EuZnB5O10 (space group P21/c) / r2SCAN shifted to the HSE06 gap / direct absorption onset at α = 1 μm⁻¹ 3.16 eV / calculated E$_{onset}$ − E$_{g}$ 0.03 eV / direct absorption onset at α = 10 μm⁻¹ 3.25 eV / α$_{direct}$ at λ = 589 nm 0.00 per μm / limiting efficiency of a 0.5-micrometre-thick solar cell based on the direct absorption spectrum 3.0 %
C$_{16}$H$_{11}$Cl$_{4}$CsO$_{6}$ (space group P$\bar{1}$, triclinic) / r2SCAN+rVV10 shifted to the HSE06 gap / direct absorption onset at α = 1 μm⁻¹ 4.67 eV / calculated E$_{onset}$ − E$_{g}$ 0.17 eV / direct absorption onset at α = 10 μm⁻¹ 4.70 eV / α$_{direct}$ at λ = 589 nm 0.00 per μm / limiting efficiency of a 0.5-micrometre-thick solar cell based on the direct absorption spectrum 0.0 %
gadolinium iron americium oxide Gd$_{3}$Fe$_{4}$AmO$_{12}$ (space group Pm, monoclinic) / r2SCAN+U shifted to the HSE06 gap / direct absorption onset at α = 1 μm⁻¹ 3.24 eV / calculated E$_{onset}$ − E$_{g}$ 0.08 eV / direct absorption onset at α = 10 μm⁻¹ 4.29 eV / α$_{direct}$ at λ = 589 nm 0.00 per μm / limiting efficiency of a 0.5-micrometre-thick solar cell based on the direct absorption spectrum 1.6 %
Ca5FeSi6O18 (space group P-1) / r2SCAN+U shifted to the HSE06 gap / direct absorption onset at α = 1 μm⁻¹ 6.16 eV / calculated E$_{onset}$ − E$_{g}$ 2.13 eV / direct absorption onset at α = 10 μm⁻¹ 7.22 eV / α$_{direct}$ at λ = 589 nm 0.00 per μm / limiting efficiency of a 0.5-micrometre-thick solar cell based on the direct absorption spectrum 0.0 %